Simulation summary

* InLa2Y3 [Cmmm]: DFT (r2SCAN) magnetic moment per atom 0.00 μB per atom
* FeSe2Y6 [P-62m]: DFT (r2SCAN) magnetic moment per atom 0.11 μB per atom
* RhRuSnTi [F-43m]: DFT (r2SCAN) magnetic moment per atom 0.25 μB per atom
* InIrO6Rh [P-31c]: DFT (r2SCAN) magnetic moment per atom 0.33 μB per atom
* Ti2Zn [Cmcm]: DFT (r2SCAN) magnetic moment per atom 0.00 μB per atom
* Mn5S8 [F-43m]: DFT (r2SCAN) magnetic moment per atom 0.69 μB per atom
* BaCl8Pu2 [Cm]: r²SCAN+U magnetic moment per atom 0.91 μB per atom
* Ru2MnSb [Fm-3m]: DFT (r2SCAN) magnetic moment per atom 0.00 μB per atom
* Li2Mn3PuS6 [C2/m]: DFT (r2SCAN) magnetic moment per atom 0.00 μB per atom
* FeNi2Pd5 [Pbam]: DFT (r2SCAN) magnetic moment per atom 0.84 μB per atom
* Mg5ScY4 [P4/mmm]: DFT (r2SCAN) magnetic moment per atom 0.00 μB per atom
* FO4RuSr [C2/m]: DFT (r2SCAN) magnetic moment per atom 0.00 μB per atom